Simulation summary

monoclinic Ca1 Mg2 Se3 Te3 Y3 in Cm | MACE-MPA-0 (machine-learned potential) | shear sound speed (polycrystalline) 2.202 km s⁻¹ | Debye temperature from elastic wave velocities 246.3 K
tetragonal O3 Pt4 S1 in I-42m | PET-OMAD-S (machine-learned potential) | shear sound speed (polycrystalline) 1.613 km s⁻¹ | Debye temperature from elastic wave velocities 226.4 K
monoclinic Au2 C2 Fe3 Mn1 in Pm | PET-OMat-S (machine-learned potential) | shear sound speed (polycrystalline) 2.358 km s⁻¹ | Debye temperature from elastic wave velocities 347.2 K
cubic As4 Hf1 Rh4 Ti3 in P-43m | PET-OMAD-S (machine-learned potential) | shear sound speed (polycrystalline) 2.590 km s⁻¹ | Debye temperature from elastic wave velocities 337.3 K
monoclinic Ba1 S6 W2 in C2/m | HISS+SOC | shear sound speed (polycrystalline) 1.937 km s⁻¹ | Debye temperature from elastic wave velocities 221.5 K
orthorhombic Hg2 Mg1 S1 Se2 in Cmc21 | GGA-PBEsol | shear sound speed (polycrystalline) 1.509 km s⁻¹ | Debye temperature from elastic wave velocities 169.7 K
monoclinic Co1 Nb10 Rh1 in C2/m | GGA-PBEsol | shear sound speed (polycrystalline) 2.590 km s⁻¹ | Debye temperature from elastic wave velocities 341.0 K
monoclinic Ba2 Ge1 Se6 Si1 in C2 | HISS | shear sound speed (polycrystalline) 1.415 km s⁻¹ | Debye temperature from elastic wave velocities 153.1 K
monoclinic H3 Rb1 Si1 in P21/m | DFT-LDA | shear sound speed (polycrystalline) 1.911 km s⁻¹ | Debye temperature from elastic wave velocities 252.3 K
ScIn2AlO6 in C2/m | GGA-PBEsol | shear sound speed (polycrystalline) 3.851 km s⁻¹ | Debye temperature from elastic wave velocities 575.0 K
tetragonal Ag1 Al1 Cu1 Ga1 Te4 in I-4 | PET-OMat-S+D3(BJ) (machine-learned potential) | shear sound speed (polycrystalline) 1.759 km s⁻¹ | Debye temperature from elastic wave velocities 192.7 K
Y6InBiCO in F-43m | MACE-MPA-0 (machine-learned potential) | shear sound speed (polycrystalline) 2.517 km s⁻¹ | Debye temperature from elastic wave velocities 293.1 K
monoclinic Al1 Lu2 O6 Sc1 in C2/m | GGA-PBEsol | shear sound speed (polycrystalline) 3.034 km s⁻¹ | Debye temperature from elastic wave velocities 455.4 K
RhAu3 in Pm-3m | PET-OMAD-S (machine-learned potential) | shear sound speed (polycrystalline) 1.303 km s⁻¹ | Debye temperature from elastic wave velocities 174.9 K
Ga3PNSb in Cm | GGA-PBEsol | shear sound speed (polycrystalline) 2.461 km s⁻¹ | Debye temperature from elastic wave velocities 305.4 K
monoclinic I2 Mg2 S1 Sb2 Se3 in Cm | GGA-PBEsol | shear sound speed (polycrystalline) 2.068 km s⁻¹ | Debye temperature from elastic wave velocities 230.3 K
Ba2AuAs in R3m | GGA-PBEsol | shear sound speed (polycrystalline) 1.440 km s⁻¹ | Debye temperature from elastic wave velocities 144.6 K
B5P2AsSb2 in C2 | GGA-PBEsol | shear sound speed (polycrystalline) 4.854 km s⁻¹ | Debye temperature from elastic wave velocities 656.4 K
orthorhombic Ag1 Ba1 S3 Y1 in Cmcm | DFT-LDA | shear sound speed (polycrystalline) 2.534 km s⁻¹ | Debye temperature from elastic wave velocities 296.7 K
monoclinic Ge2 Ta1 W1 in Pm | HSE | shear sound speed (polycrystalline) 2.165 km s⁻¹ | Debye temperature from elastic wave velocities 285.1 K
Mn3FeCo2Ni2 in C222 | MEAM (force field) | shear sound speed (polycrystalline) 2.736 km s⁻¹ | Debye temperature from elastic wave velocities 404.5 K
Mg8Te7O in P3m1 | GGA-PBEsol | shear sound speed (polycrystalline) 1.763 km s⁻¹ | Debye temperature from elastic wave velocities 191.7 K
Sc6AsP2S3 in C2/m | PET-MAD-S 1.6 (machine-learned potential) | shear sound speed (polycrystalline) 4.002 km s⁻¹ | Debye temperature from elastic wave velocities 498.1 K
monoclinic Ni1 Pd2 Ti2 in Cm | PET-OMat-S (machine-learned potential) | shear sound speed (polycrystalline) 2.192 km s⁻¹ | Debye temperature from elastic wave velocities 300.8 K
Li3SbSe2Te2 in Cmm2 | GGA-PBEsol | shear sound speed (polycrystalline) 1.038 km s⁻¹ | Debye temperature from elastic wave velocities 106.6 K
orthorhombic Ca1 F6 Pb2 in Immm | GGA-PBEsol | shear sound speed (polycrystalline) 1.970 km s⁻¹ | Debye temperature from elastic wave velocities 262.8 K
monoclinic Be1 Br1 I3 Na2 in Cm | GGA-PBEsol | shear sound speed (polycrystalline) 1.115 km s⁻¹ | Debye temperature from elastic wave velocities 114.4 K
monoclinic H3 K1 Si1 in P21/m | GGA-PBEsol | shear sound speed (polycrystalline) 2.451 km s⁻¹ | Debye temperature from elastic wave velocities 326.3 K
orthorhombic Be2 Cd3 S1 Te4 in Imm2 | MACE-MPA-0 (machine-learned potential) | shear sound speed (polycrystalline) 1.867 km s⁻¹ | Debye temperature from elastic wave velocities 204.5 K
monoclinic La3 Na3 S3 Se1 Te2 in Cm | GGA-PBEsol | shear sound speed (polycrystalline) 2.067 km s⁻¹ | Debye temperature from elastic wave velocities 225.5 K
orthorhombic Al1 In3 P2 Sb2 in Pmm2 | SOGGA | shear sound speed (polycrystalline) 2.291 km s⁻¹ | Debye temperature from elastic wave velocities 251.0 K
monoclinic Au1 K1 P1 Rb1 in P21/m | BEEF-vdW | shear sound speed (polycrystalline) 1.302 km s⁻¹ | Debye temperature from elastic wave velocities 137.3 K